Computed values

| crystal | symmetry | system | functional | result | experimental value |
|---|---|---|---|---|---|
| Na3TaSeS3 | R3c | - | r²SCAN+rVV10 | net moment 0.00 μB per atom | - |
| TiBeGe | P6_3/mmc, #194 | spin-orbit: if heavy | r²SCAN | phonon-limited resistivity at 300 K along the best direction in r2SCAN, with any correction for spin-orbit coupling 16.44 μΩ cm; ratio of the highest to the lowest resistivity by direction in r2SCAN, with any correction for spin-orbit coupling 1.16; phonon-limited resistivity at 77 K by Ziman's formula 1.68 μΩ cm; rise of the phonon-limited resistivity with temperature at 300 K in r2SCAN, with any correction for spin-orbit coupling 0.413 % per K; Drude lifetime of the electrons at 300 K in r2SCAN, with any correction for spin-orbit coupling 33.8 fs; plasma energy in r2SCAN, with any correction for spin-orbit coupling 2.83 eV | - |
| Bi2TiO5 | Cmc2_1, #36 | - | r²SCAN | volume 15.5 Å³ per atom | - |
| Y2O3 | R-3 | (21-34) surface | r²SCAN | surface energy 1.32 J/m² | Y2O3 (cubic, Ia-3): mean surface energy 1.66 J/m² (surface enthalpy) |
| PdTi4N3 | P6_3/mmc, #194 | - | r²SCAN | energy of formation -1.60 eV per atom | - |
| Li2Y2MgHfZr3N8 | P3m1 | - | r²SCAN | bulk modulus 184 GPa | - |
| GaGe | F-43m, #216 | - | r²SCAN | density 5.08 g/cm³; energy above competing phases 179 meV/atom; cohesive energy 3.18 eV/atom; states at Fermi level 0.56 per eV per atom | - |
| Pb2TiSnO6 | R3 | - | r²SCAN | energy of formation -2.05 eV per atom | - |
| Ni12O13 | R-3, #148 | - | r²SCAN | volume 9.2 Å³ per atom | - |
| SrCdTaN3 | Cc, #9 | - | HSE06 | energy of formation -0.76 eV per atom | - |
| TbAlB4 | Pbam, #55 | - | r²SCAN | resistivity at 300 K 12.0 μΩ cm | - |
| CsHgGaSe3 | C2/c, #15 | - | r²SCAN+rVV10 | density 5.75 g/cm³; energy above competing phases 16 meV/atom; cohesive energy 2.95 eV/atom | - |
| AuAcO2 | R-3m | temperature: 300 | Boltzmann equation in PET-MAD, on a structure that the potential relaxed and DFT didn't | share of the lattice thermal conductivity that is tunnelling between modes at 300 K by the Boltzmann equation in a learned potential 0.94 %; share of the heat-carrying phonons' scattering that is by four-phonon collisions at 300 K by the Boltzmann equation in a learned potential 12.2 %; free path beyond which half of the heat is carried at 300 K by the Boltzmann equation in a learned potential 92.2 nm; lattice thermal conductivity along a at 300 K by the Boltzmann equation in a learned potential 10.14 W/(m K); lattice thermal conductivity along b at 300 K by the Boltzmann equation in a learned potential 10.14 W/(m K); lattice thermal conductivity along c at 300 K by the Boltzmann equation in a learned potential 13.54 W/(m K) | - |
| ordered Ga0.125Al0.875Sb | F-43m, #216 | - | r²SCAN+rVV10 | shear modulus 32 GPa; Young's modulus 82 GPa | - |
| Be2Si2C3 | I-4m2, #119 | - | HSE06 | complexity factor of the holes in HSE06 11.6; hole mass in HSE06, in the lightest direction 0.47 mₑ; hole mass in HSE06, in the heaviest direction 0.65 mₑ; least vertical distance from the holes' band to the next, near its edge, in HSE06 0.00 eV; assured complexity factor of the holes in HSE06 9.3; assured density-of-states mass of the holes in HSE06 2.19 mₑ | - |
| Li2MgB3 | P63/mmc | - | rev-vdW-DF2 | volume 11.1 Å³ per atom | - |